Calculations on Cs2InBi2 [C2/m] with r2SCAN+rVV10 yield a band center ε_6s − E_F of occupied Bi states of -10.65 eV, a Bi 6p PDOS per atom integrated over occupied states of 3.8 and a band center ε_6p − E_F of occupied Bi states of -1.85 eV. With r2SCAN+rVV10, we obtain for RbCeCuBr6 [P-1] a band center ε_3d − E_F of occupied Cu states of -2.26 eV, a Br 4p PDOS per atom integrated over occupied states of 5.4 and a band center ε_4p − E_F of occupied Br states of -2.64 eV. With r2SCAN, we obtain for NbSiAs [P4/nmm] a band center ε_4p − E_F of occupied As states of -3.72 eV. Calculations on TlFe3Te3 [P21/m] with r2SCAN yield a band center ε_5s − E_F of occupied Te states of -11.43 eV, a Te 5p PDOS per atom integrated over occupied states of 4.5 and a band center ε_5p − E_F of occupied Te states of -2.94 eV. Calculations on BaCeBeSe4 [P21/m] with r2SCAN+rVV10 yield a band center ε_4p − E_F of occupied Se states of -2.71 eV. With r2SCAN+rVV10, we obtain for Na3Cr2PaTe6 [C2/m] a band center ε_5s − E_F of occupied Te states of -11.38 eV, a Te 5p PDOS per atom integrated over occupied states of 4.7 and a band center ε_5p − E_F of occupied Te states of -3.00 eV. With r2SCAN+rVV10, we obtain for AgMgIn4Se8 [R3m] a band center ε_4p − E_F of occupied Se states of -2.21 eV. Calculations on Zr2SnSb3 [P-4m2] with r2SCAN yield a band center ε_5s − E_F of occupied Sb states of -9.44 eV, a Sb 5p PDOS per atom integrated over occupied states of 3.5 and a band center ε_5p − E_F of occupied Sb states of -2.91 eV. Calculations on TiNbSi2P2 [P4mm] with r2SCAN yield a band center ε_3p − E_F of occupied P states of -3.35 eV. With r2SCAN+rVV10, we obtain for La4PdPTe2 [P2/m] a band center ε_3p − E_F of occupied P states of -2.54 eV, a Te 5s PDOS per atom integrated over occupied states of 1.6, a band center ε_5s − E_F of occupied Te states of -11.78 eV, a Te 5p PDOS per atom integrated over occupied states of 4.4 and a band center ε_5p − E_F of occupied Te states of -3.51 eV. With r2SCAN+rVV10, we obtain for La4Sb2AsP [P2/m] a band center ε_3p − E_F of occupied P states of -1.90 eV. Calculations on La2PdP2 [P63/mmc] with r2SCAN yield a band center ε_3p − E_F of occupied P states of -2.55 eV. Calculations on CsPuCl14 [C2] with r2SCAN+rVV10 yield a band center ε_3p − E_F of occupied Cl states of -1.97 eV. With r2SCAN+rVV10, we obtain for BaEuMgAs2 [Cmc21] a band center ε_4s − E_F of occupied As states of -10.69 eV, an As 4p PDOS per atom integrated over occupied states of 4.5 and a band center ε_4p − E_F of occupied As states of -2.62 eV. With r2SCAN+rVV10, we obtain for Zr3NbTe8 [R-3m] a band center ε_5p − E_F of occupied Te states of -2.78 eV. Calculations on HfTi3C2As2 [P3m1] with r2SCAN yield a band center ε_4s − E_F of occupied As states of -11.20 eV, an As 4p PDOS per atom integrated over occupied states of 3.7 and a band center ε_4p − E_F of occupied As states of -3.28 eV. With r2SCAN, we obtain for Y6C3Te2 [C2/m] a band center ε_5p − E_F of occupied Te states of -3.70 eV. With r2SCAN+rVV10, we obtain for Y4BiSb2As [P2/m] a band center ε_5s − E_F of occupied Sb states of -9.14 eV, a Sb 5p PDOS per atom integrated over occupied states of 3.9, a band center ε_5p − E_F of occupied Sb states of -2.25 eV, an As 4s PDOS per atom integrated over occupied states of 1.6, a band center ε_4s − E_F of occupied As states of -10.55 eV and an As 4p PDOS per atom integrated over occupied states of 4.0. With r2SCAN+rVV10, we obtain for TlCr2Se4 [P2/m] a band center ε_4p − E_F of occupied Se states of -2.63 eV. Calculations on RbCeRhS3 [P21/m] with r2SCAN+rVV10 yield a band center ε_4d − E_F of occupied Rh states of -2.80 eV, a S 3p PDOS per atom integrated over occupied states of 4.6 and a band center ε_3p − E_F of occupied S states of -3.36 eV. With r2SCAN+rVV10, we obtain for Au2InGaSe4 [I-4] a band center ε_4s − E_F of occupied Ga states of -7.89 eV, a Ga 4p PDOS per atom integrated over occupied states of 1.7, a Se 4p PDOS per atom integrated over occupied states of 4.5 and a band center ε_4p − E_F of occupied Se states of -3.75 eV. Calculations on Dy3SnC [Pm-3m] with r2SCAN yield a band center ε_2p − E_F of occupied C states of -2.55 eV. With r2SCAN+rVV10, we obtain for K2TlBi [Pbcm] a band center ε_6s − E_F of occupied Bi states of -9.68 eV, a Bi 6p PDOS per atom integrated over occupied states of 4.1 and a band center ε_6p − E_F of occupied Bi states of -0.79 eV. With r2SCAN+rVV10, we obtain for La6Ge2SbSe3 [C2/m] a band center ε_4p − E_F of occupied Ge states of -1.18 eV, a Sb 5s PDOS per atom integrated over occupied states of 1.4, a band center ε_5s − E_F of occupied Sb states of -9.03 eV, a Sb 5p PDOS per atom integrated over occupied states of 3.7, a band center ε_5p − E_F of occupied Sb states of -2.15 eV and a Se 4p PDOS per atom integrated over occupied states of 4.6. Calculations on ScMn2CP [Cmcm] with r2SCAN yield a band center ε_3p − E_F of occupied P states of -4.98 eV. Calculations on Sn3SbTe2 [I4mm] with r2SCAN+rVV10 yield a band center ε_5p − E_F of occupied Sb states of -2.77 eV, a Te 5s PDOS per atom integrated over occupied states of 1.8, a band center ε_5s − E_F of occupied Te states of -11.58 eV, a Te 5p PDOS per atom integrated over occupied states of 4.3 and a band center ε_5p − E_F of occupied Te states of -3.14 eV. Calculations on HfZr3C2S2 [P3m1] with r2SCAN yield a band center ε_3p − E_F of occupied S states of -5.32 eV. Calculations on Y3SbAs2 [Immm] with r2SCAN+rVV10 yield a band center ε_4s − E_F of occupied As states of -10.44 eV, an As 4p PDOS per atom integrated over occupied states of 4.0 and a band center ε_4p − E_F of occupied As states of -2.37 eV. Calculations on La6P3SeS2 [C2/m] with r2SCAN+rVV10 yield a band center ε_4p − E_F of occupied Se states of -4.17 eV, a S 3p PDOS per atom integrated over occupied states of 4.6 and a band center ε_3p − E_F of occupied S states of -4.37 eV. Calculations on La6As2Se3S [C2/m] with r2SCAN+rVV10 yield a band center ε_4p − E_F of occupied As states of -2.68 eV, a Se 4p PDOS per atom integrated over occupied states of 4.5, a band center ε_4p − E_F of occupied Se states of -4.28 eV, a S 3p PDOS per atom integrated over occupied states of 4.5 and a band center ε_3p − E_F of occupied S states of -4.65 eV. Calculations on YbFe4Sb12 [Im-3] with r2SCAN yield a band center ε_5s − E_F of occupied Sb states of -9.33 eV, a Sb 5p PDOS per atom integrated over occupied states of 3.3 and a band center ε_5p − E_F of occupied Sb states of -3.14 eV. With r2SCAN+rVV10, we obtain for Y6Bi3Sb2Se [C2/m] a band center ε_5s − E_F of occupied Sb states of -9.72 eV, a Sb 5p PDOS per atom integrated over occupied states of 3.9, a band center ε_5p − E_F of occupied Sb states of -2.84 eV, a Se 4p PDOS per atom integrated over occupied states of 4.7 and a band center ε_4p − E_F of occupied Se states of -4.72 eV.